First-principles data

Within r²SCAN+U, FeRhF8 (C2/m) is found to have a magnetization M of 0.00 μB per atom.
Within DFT-r2SCAN, Co1 F4 Fe2 O2 (P42/mnm) (remark: the magnetic order is undecided) is found to have a magnetization M of 0.00 μB per atom.
B2 SmRh was studied in DFT-r2SCAN (remark: 4f moments left out), where its magnetization M equals 0.00 μB per atom.
Within r²SCAN+rVV10, Cd2 In5 Li9 Rh4 (R3m) is found to have a magnetization M of 0.00 μB per atom.
Within r²SCAN+rVV10, Cs1 Hg2 Li3 S4 (P3m1) is found to have a magnetization M of 0.00 μB per atom.
Gd1 Ir2 Si1 (Cmcm) was studied in DFT-r2SCAN (remark: the magnetic order is undecided), where its magnetization M equals 0.00 μB per atom.
Within DFT-r2SCAN, Al2 La1 Pt2 (P4/nmm) is found to have a magnetization M of 0.00 μB per atom.
Within DFT-r2SCAN, Ag4 O9 Y4 (Pm) is found to have a magnetization M of 0.00 μB per atom.
Within DFT-PBE, LiH (I-43d) is found to have a magnetization M of 0.00 μB per atom.
Within r²SCAN+U+rVV10, Cr1 Na1 O4 P1 (P21/m) is found to have a magnetization M of 0.00 μB per atom.
NaCuS (Cmcm) was studied in DFT-r2SCAN, where its magnetization M equals 0.00 μB per atom.
Na3NiF6 (sodium hexafluoronickelate(III)) (P21/m) was studied in r²SCAN+U, where its magnetization M equals 0.00 μB per atom.
Within r²SCAN+U+rVV10, MnF3 (manganese trifluoride) (R-3) is found to have a magnetization M of 1.00 μB per atom.
Within HSEsol, Li6 S2 Te1 (I4/mmm) is found to have a magnetization M of 0.00 μB per atom.
NaBiTi2O6 (NBT) (P4mm) was studied in DFT-r2SCAN, where its magnetization M equals 0.00 μB per atom.
As3 O8 Tl1 (P-3) was studied in r²SCANh, where its magnetization M equals 0.00 μB per atom.
Be1 Fe3 Ni1 Si3 (R3) was studied in DFT-r2SCAN, where its magnetization M equals 0.52 μB per atom.
F4 Fe2 Mn3 O4 (R3m) was studied in r²SCAN+U, where its magnetization M equals 1.15 μB per atom.
Within r²SCAN+rVV10, Pb4SnTe5 (I4/mmm) is found to have a magnetization M of 0.00 μB per atom.
Na1 O6 Re2 (P4/mmm) was studied in DFT-r2SCAN, where its magnetization M equals 0.00 μB per atom.
Y2Rh3PtSi4 (P4mm) was studied in DFT-r2SCAN, where its magnetization M equals 0.00 μB per atom.
Bi3 Ni1 Rb1 (P63/mmc) was studied in r²SCAN+rVV10, where its magnetization M equals 0.00 μB per atom.
Co15 Li2 Y2 (R-3m) was studied in DFT-r2SCAN, where its magnetization M equals 1.30 μB per atom.
Hf1 Si1 Ta1 (Pnma) was studied in DFT-r2SCAN, where its magnetization M equals 0.00 μB per atom.